Computed values

Crystal	Symmetry	Case	Theory	Result
MgVO2	P4/mmm	-	r²SCAN+U	shear modulus 112 GPa; Young's modulus 277 GPa
MnCd2	Immm	double counting: fixed, bands: r2scan, kelvin: 600	r²SCAN+DMFT at 600 K with a fixed double counting, paramagnetic, with an assumed rate for phonons	resistivity at 600 K by DMFT 102 μΩ cm; Seebeck coefficient at 600 K by DMFT 24 μV/K